First-principles data

r²SCAN gives Mg2Ca2Sr2AsP3 (space group Cm) a mean separation ⟨d⟩ between phosphorus and its 6 closest neighbors of 2.883 Å and a mean separation ⟨d⟩ between arsenic and its 6 closest neighbors of 2.932 Å.